Calculated properties

compound  space group  method  mean Bader basin volume (Y) [Å³]  mean Bader basin volume (Cu) [Å³]  mean Bader basin volume (Si) [Å³]
Y$_2$Cu$_2$Si$_3$  Cmcm  r2SCAN  15.0  14.5  20.4